According to AM05, Mg6SeS5 (Pm, monoclinic) (remark: doubtful: it includes the strain energy of another functional's geometry) has an energy of mixing from MgSe and MgS in the R3m structure of 4.907 meV/atom.
According to PET-OMAD-S+D3(BJ) (machine-learned potential), Mg3SeS2 (Pm, monoclinic) has an energy of mixing from MgSe and MgS in the R3m structure of 6.367 meV/atom.